Computed values

When hcp Ru (P63/mmc) (at 2 GPa) is calculated with WC, the N(E) within ~0.2 eV of E_F is 0.793 states/eV per atom and the average v_F is 6.585 10⁵ m/s. When rock salt ZrN (Fm-3m, no. 225) is calculated with AM05, the N(E) within ~0.2 eV of E_F is 0.324 states/eV per atom and the average v_F is 10.42 10⁵ m/s. We ran r2SCAN on Cd2AsCl (P-6m2) and found that its N(E) within ~0.2 eV of E_F is 0.215 states/eV per atom and its average v_F is 3.512 10⁵ m/s. When orthorhombic LiZrNbAg (Pmm2, no. 25) (constrained to the LiZrNbCu lattice) is calculated with PBE, the N(E) within ~0.2 eV of E_F is 0.844 states/eV per atom. We ran PBE on rhombohedral AgNiAsCl (R3m, no. 160) and found that its N(E) within ~0.2 eV of E_F is 0.630 states/eV per atom and its average v_F is 3.187 10⁵ m/s. We ran r2SCAN on rhombohedral Cs2VCl3Br3 (R3m, no. 160) (at p = 3 GPa) and found that its N(E) within ~0.2 eV of E_F is 0.550 states/eV per atom, its spin polarization ratio near the Fermi energy is 100 % and its largest single-site spin moment (m_max) is 1.031 μ_B. We ran PBEsol on monoclinic PtNiGeSi (P21/m, no. 11) and found that its N(E) within ~0.2 eV of E_F is 0.373 states/eV per atom. We ran LDA on AlB2-type YB2 (P6/mmm) (+0.75% uniaxial strain along [1-100]) and found that its N(E) within ~0.2 eV of E_F is 0.323 states/eV per atom, its average v_F is 6.070 10⁵ m/s, its E(ε) − E(0) is 0.658 meV atom⁻¹ and its applied uniaxial stress (σ > 0 for tension) is 2.627 GPa.